Calculated properties

Crystal	Space group	Method	Result
Zn$_{3}$CrHf$_{4}$	P4/mmm, #123	r2SCAN	states at Fermi level with spin-orbit coupling 0.49 per eV per atom; cohesive energy with spin-orbit coupling 4.15 eV/atom
Ti$_{3}$CTe$_{3}$	P2$_{1}$/m, #11	r²SCAN+rVV10	states at Fermi level with spin-orbit coupling 0.38 per eV per atom